formula; space group; system; method; result
TeSe3O; P1, No. 1; -2% equibiaxial strain in (010); HSE06; longest Te bond length in the first coordination shell 2.618 Å
CdZn2Te3; Cc; -1.5% biaxial strain in the (001) plane; r2SCAN; "longest Te bond length in the first coordination shell 2.807 Å; relative change in the (001) interplanar spacing 1.011 %"
BeAl2Te3Se; P1, No. 1; -3% axial strain in the [100] direction; r2SCAN; "longest Te bond length in the first coordination shell 2.643 Å; average lateral strain 1.034 %"
α-GaTe; -; +4.5% axial strain in the [010] direction; r2SCAN+D3(BJ); "longest Te bond length in the first coordination shell 2.713 Å; average lateral strain -1.409 %"
Al2Te5 (aluminum telluride); Cmc21, No. 36; -; HSE06+D3; longest Te bond length in the first coordination shell 3.002 Å
Ag3NbS2TeSe; Cm, No. 8; +2% equibiaxial strain in (001); r2SCAN; "longest Te bond length in the first coordination shell 2.776 Å; relative change in the (001) interplanar spacing -0.770 %"
TeO2; C2, No. 5; -1.5% equibiaxial strain in (100); r2SCAN; "longest Te bond length in the first coordination shell 1.971 Å; relative change in the (100) interplanar spacing 1.973 %"
Cu2SnTe3; Imm2; +0.8% biaxial strain in the (001) plane; r2SCAN; "longest Te bond length in the first coordination shell 2.869 Å; relative change in the (001) interplanar spacing -0.947 %"
InSiTe2S; C2, No. 5; external pressure of 2 GPa; r2SCAN+D3(BJ); "longest Te bond length in the first coordination shell 2.501 Å; volume change -6.346 %"
ordered Mg0.5Cd0.25Zn0.25Te; Pmm2, No. 25; -; r2SCAN; longest Te bond length in the first coordination shell 2.844 Å
AuAsTe4; C2/m, No. 12; external pressure of 1.5 GPa; r2SCAN; "longest Te bond length in the first coordination shell 3.258 Å; volume change -2.182 %"
ordered Zr0.5Ti0.5Te2; P2/m, No. 10; +2.4% equibiaxial strain in (100); r2SCAN+D3(BJ); "longest Te bond length in the first coordination shell 2.900 Å; relative change in the (100) interplanar spacing -1.361 %"
Zn6S2TeSe3; P1, No. 1; +0.75% axial strain in the [001] direction; r2SCAN; "longest Te bond length in the first coordination shell 2.608 Å; average lateral strain -0.213 %"
ordered Cd0.6Zn0.4S0.2Te0.8; Cm, No. 8; -1.2% equibiaxial strain in (010); HSE06; "longest Te bond length in the first coordination shell 2.831 Å; relative change in the (010) interplanar spacing 1.000 %"
PbCd2SeTe2; Cm; +1.5% uniaxial strain along [010]; r2SCAN; "longest Te bond length in the first coordination shell 3.104 Å; average lateral strain -0.520 %"
PbGe2Te3; Cm, No. 8; -1% equibiaxial strain in (001); r2SCAN; "longest Te bond length in the first coordination shell 3.574 Å; relative change in the (001) interplanar spacing 1.032 %"